DFT results

Li8BaCd in C2/m by r2SCAN+rVV10 -> crystal density 2.05 g/cm3, ΔE vs. competing phases 39 meV atom⁻¹, cohesive energy Ec 1.68 eV/atom, DOS at EF 0.45 per eV per atom
RbCuS in Pnma by r2SCAN+rVV10 -> crystal density 3.15 g/cm3, ΔE vs. competing phases 29 meV atom⁻¹, cohesive energy Ec 3.51 eV/atom
Zr2CdN in P63/mmc by r²SCAN -> crystal density 7.31 g/cm3, cohesive energy Ec 5.39 eV/atom, DOS at EF 0.366 per eV per atom
MgBeAl2Te5 in Cm by r²SCAN -> crystal density 4.38 g/cm3, ΔE vs. competing phases 52 meV atom⁻¹, cohesive energy Ec 3.28 eV/atom
LiYbAlF6 in P-31c by r²SCAN -> crystal density 4.96 g/cm3, ΔE vs. competing phases -6 meV atom⁻¹, cohesive energy Ec 5.17 eV/atom
LaNiSi in I41md by r2SCAN+rVV10 -> crystal density 6.18 g/cm3, ΔE vs. competing phases 28 meV atom⁻¹, cohesive energy Ec 5.39 eV/atom, DOS at EF 0.80 per eV per atom
Th5Sc2Ir3 in P4/mbm by r²SCAN -> crystal density 11.40 g/cm3, ΔE vs. competing phases 127 meV atom⁻¹, cohesive energy Ec 6.52 eV/atom, DOS at EF 0.81 per eV per atom
Au2AgAl in Fm-3m by r²SCAN -> crystal density 13.15 g/cm3, cohesive energy Ec 3.52 eV/atom, DOS at EF 0.25 per eV per atom